{"compound": "HfCu4Zn", "space_group": "F-43m", "method": "PBEsol", "density of electronic states g(E) within roughly 0.4 eV on either side of the Fermi level [states/eV per atom]": 0.275, "G_H [GPa]": 72.13, "E_VRH [GPa]": 187.6, "second-order elastic constant C11 [GPa]": 229.3, "second-order elastic constant C12 [GPa]": 120.7, "second-order elastic constant C44 [GPa]": 87.19}
{"compound": "LaAu4ZnIn", "space_group": "I-4m2", "system": "lattice fixed to that of SrAu4ZnIn", "method": "HISS", "calculated E_gap [eV]": 0.00}
{"compound": "BaVAsO6", "space_group": "P312", "method": "r2SCAN+D3(BJ)", "E_form [eV atom⁻¹]": -2.33}
{"compound": "ordered GaP0.8Sb0.2", "space_group": "Cm", "method": "r2SCAN+SOC", "remark": "doubtful: it includes the strain energy of another functional's geometry", "E_form [eV atom⁻¹]": -0.43}
{"compound": "ordered MgS0.8Se0.2", "space_group": "R3m", "method": "r2SCAN", "remark": "without LO-TO splitting", "top zone-centre optical mode [cm-1]": 410}
{"compound": "half-Heusler LiCdSb", "method": "revPBE0", "calculated E_gap [eV]": 1.63}
{"compound": "BiMoN3", "space_group": "Pmc21", "system": "on the lattice of YMoN3", "method": "r2SCAN-L", "calculated E_gap [eV]": 0.75}
{"compound": "AgHS", "space_group": "Aem2", "system": "-1.5% biaxial strain parallel to (100)", "method": "PET-OMat-S+D3(BJ) (machine-learned potential)", "average volume per atom [Å3/atom]": 17.9}
{"compound": "FePdCu2", "space_group": "P4mm", "system": "+1% uniaxial strain along [100]", "method": "EAM (force field)", "wavenumber of the lowest-lying optical phonon at the Brillouin zone centre (negative if imaginary) [cm-1]": 119.7}
{"compound": "Nb3Cu", "space_group": "Pm-3n", "method": "r2SCAN", "crystal density [g/cm3]": 8.568, "average nearest-neighbor distance ⟨d_NN⟩ [Å]": 2.625, "lattice parameter a [Å]": 5.100, "mean Cu-site bond distance (CN = 12) [Å]": 2.851}
{"compound": "NbRu5Al4", "space_group": "P4/mmm", "method": "PET-OMat-S (machine-learned potential)", "E_form [eV atom⁻¹]": -0.59}
{"compound": "B5P2As2Sb", "space_group": "Imm2", "method": "HSE06", "calculated E_gap [eV]": 1.19}
{"compound": "TaRu5", "space_group": "P-62m", "method": "HSE06", "average volume per atom [Å3/atom]": 14.0}
{"compound": "YMgLa2", "space_group": "Fm-3m", "system": "on the lattice of CaMgLa2", "method": "MS-PBEl", "density of electronic states g(E) within roughly 0.2 eV on either side of the Fermi level [states/eV per atom]": 1.319, "⟨v_F⟩ [10⁵ m/s]": 3.061}
{"compound": "NbTaWMo", "space_group": "Cmm2", "method": "r2SCAN", "average volume per atom [Å3/atom]": 16.7}
{"compound": "Ba2Ag2S2Se", "space_group": "C2/m", "system": "+3% biaxial strain in the (001) plane, other dimensions held", "method": "r2SCAN", "calculated E_g (direct) [eV]": 1.477}
{"compound": "AgAlO2", "space_group": "P6_3/mmc", "system": "+1% biaxial strain parallel to (0001)", "method": "r2SCAN", "calculated E_gap [eV]": 1.92, "lab value": "unstrained AgAlO2 (orthorhombic β, Pna21): band gap 2.95 eV"}
{"compound": "Ga3BNP3", "space_group": "Cm", "method": "r2SCAN", "remark": "without LO-TO splitting", "top zone-centre optical mode [cm-1]": 751}
{"compound": "Mg3Ta2NbN6", "space_group": "C2/m", "method": "r2SCAN", "crystal density [g/cm3]": 8.142, "average nearest-neighbor distance ⟨d_NN⟩ [Å]": 2.163, "lattice parameter a [Å]": 5.282, "cell length b [Å]": 9.147, "c [Å]": 5.457, "lattice angle β of the conventional cell [degrees]": 108.8}
{"compound": "Y4VP2Se", "space_group": "P2/m", "method": "r2SCAN", "average volume per atom [Å3/atom]": 24.1}
{"compound": "alpha-WSnO4", "system": "+1% biaxial strain parallel to (001)", "method": "HSE06", "remark": "doubtful: two programs disagree under PBEsol", "calculated E_g (direct) [eV]": 2.481, "lab value": "unstrained WSnO4 (β, P213): optical gap 2.91 eV (powder, microcubes)"}
{"compound": "FePd5", "space_group": "P-62m", "method": "LDA", "magnetic moment per atom [μB per atom]": 0.80}
{"compound": "Sn2Pb3Si3", "space_group": "Cmm2", "system": "-0.5% biaxial strain in the (001) plane", "method": "HSE06", "density of electronic states g(E) within roughly 0.2 eV on either side of the Fermi level [states/eV per atom]": 0.085, "ΔE vs. the undeformed cell [meV per atom]": 0.339, "average in-plane normal stress (+ tensile, − compressive) [GPa]": -0.381}
{"compound": "SrAl2C2", "space_group": "P-3m1", "system": "-1% biaxial strain parallel to (0001)", "method": "PBEsol", "ΔE vs. the undeformed cell [meV per atom]": 2.854, "average in-plane normal stress (+ tensile, − compressive) [GPa]": -3.185}